a Ge dangling bond (backed by two Ge and one O) with B in place of the Ge near the interface of Al2O3 on Ge(001) (0.8 Å inside the Ge from interface 1, where its top (001) surface meets Al<sub>2</sub>O<sub>3</sub>) was studied in TASK (remark: one site in one model; shallow levels aren't counted; the defect moves or rebonds away from this site), where its ground-state charge state in the p-type limit (E<sub>F</sub> at the Ge VBM) equals 0.00 e and its q(E<sub>F</sub> = E<sub>C</sub>), Ge equals -2 e.

The vacancy–vacancy complex (VO–VO) in alpha-aluminum(III) oxide [R-3c, no. 167] (charge +2, atom: Al with 4 O at 1.82 to 1.96 Å, 1.9 Å from the defect) was studied in r2SCAN ΔSCF (remark: such values missed their lab check, which had only other elements), where its Al 2p core-electron binding energy shift (ΔCEBE) relative to the pristine lattice equals 0.07 eV, its initial-state term of ΔE<sub>B</sub>(Al 2p) (defective minus perfect crystal) equals 0.69 eV and its final-state term of the Al 2p CLS (referenced to the defect-free bulk) equals -0.62 eV.

Within optB88-vdW//rev-vdW-DF2, SiI<sub>2</sub>OC(CH<sub>3</sub>)(CHC(CH<sub>3</sub>)(O))* → acac* + SiI<sub>2</sub>* on Co/Si-terminated CoSi(100) (acac: acetylacetonate) (remark: not checked against measurements; an adsorbate has partly split) is found to have a reaction energy with each species adsorbed separately of -0.02 eV.

Pca2₁ ZrO<sub>2</sub> with 3.12% Ti on the cation sites (zero stress, single Zr<sub>31</sub>TiO<sub>64</sub> SQS cell, homogeneous polarization switching with polar and spacer layers interchanged) was studied in r2SCAN+rVV10 (remark: this method missed its lab check; another path to the same state is lower; real films switch at far lower fields), where its intrinsic coercive field from max. dE/dP along the path, forward switching equals 15.3 MV/cm and its intrinsic coercive field for backward switching, from the steepest slope of the energy path equals 15.3 MV/cm.

Within r2SCAN, the polar Pca2₁ phase of Hf<sub>0.5</sub>Zr<sub>0.5</sub>O<sub>2</sub> with 3.12 cat.% Be and compensating vacancies on 1.56% of O sites ((001) growth plane, -2% biaxial strain, disorder represented by a single quasi-random Zr<sub>16</sub>Hf<sub>15</sub>BeO<sub>63</sub> supercell) (remark: not checked against measurements) is found to have a unit-cell edge length a of 5.156 Å, a lattice constant b of 4.948 Å and a cell parameter c of 5.160 Å.

the gas-phase reaction InMe2(StBu) → InMe2 + StBu was studied in a collision-limit estimate on PBE0-D3(BJ) (remark: not checked against measurements), where its log10 of an upper bound on the high-pressure rate constant in s⁻¹ at 200 °C equals -14.4, its log10 of an upper bound on the high-pressure rate constant in s⁻¹ at 300 °C equals -8.5 and its log10 of an upper bound on the high-pressure rate constant in s⁻¹ at 400 °C equals -4.3.

Within B2GP-PLYP-D3(BJ)//ωB97X-D3(BJ), the gas-phase EI fragmentation pathway Nb(O)H<sub>2</sub> + e⁻ → Nb(O)H + H⁺ + 2e⁻ (remark: not checked against measurements) is found to have a thermodynamic threshold (T = 0 K) of 16.42 eV.

Within rev-vdW-DF2, AlH(CH<sub>3</sub>)Cl on Al-terminated Al<sub>3</sub>Ti(110) (remark: some starts fell apart, so it may be short-lived) is found to have an Al–Cl bond length in the adsorbate of 2.39 Å and an Al–H bond length in the adsorbate of 1.83 Å.

Within RPBE ΔSCF on r2SCAN+rVV10 geometries, a C atom (in C7H20NSi, which has no bond to the surface; bonded to 3 H and Si; C-Si 1.87 Å) of reacted SiMe3(NEt2) (turned into C7H20NSi (with H from the slab, with no bond to the surface)) on Ru(0001) with 1 ML of H in fcc sites (adsorbed at a surface density of 0.99 × 10¹⁴ per cm²) (remark: its lab check passed, but had no case like this; other products may be lower; a charge-transfer final state, so the main line may lie higher) is found to have a C 1s core-level binding energy (CLBE, Fermi-level reference, aligned to one measured peak) of 286.09 eV.

Within PBEsol + Landauer transport, the Σ21 (541)[-111] symmetric tilt grain boundary in bcc W (remark: the same calculation in r2SCAN missed its lab check) is found to have an area-normalized resistance of 1.19 fΩ m², a R̄ of 51.7 % and a Landauer G/A of 0.4353 ×10¹⁵ S/m².

Within transition-state theory on r2SCAN+rVV10, MoF6 adsorbed on a full inhibitor layer of bis(dimethylamino)dimethylsilane (bound by SiMe2(NMe2)2 → SiC4H12N* + C2H6N*; 1.1 per nm²), less one molecule per cell, on bare TiN(100) (1.78 nm² cell, gas at 10 Pa) (remark: not checked against measurements; with estimated vibrations) is found to have a common logarithm of the fraction of sites occupied by the intact molecule at equilibrium at 400 °C, disregarding reactions of 0.0.

Rh(CH<sub>2</sub>CHCH<sub>2</sub>)<sub>3</sub>* + H* → Rh(CH<sub>2</sub>CHCH<sub>2</sub>)<sub>2</sub>* + CH<sub>3</sub>CHCH<sub>2</sub>* on Rh(111) (5.1 H/nm² precoverage) (surface cell area 1.57 nm²) was studied in optB88-vdW//rev-vdW-DF2 (remark: the same calculation in rev-vdW-DF2 missed its lab check on clean surfaces' barriers; a lower path, on which other bonds change too, may exist; only an estimate, as no saddle converged; the clean surface's cell may differ in width; the clean surface's value is doubtful), where its E<sub>TS</sub>(covered) − E<sub>TS</sub>(clean), both relative to the gas phase equals 0.06 eV.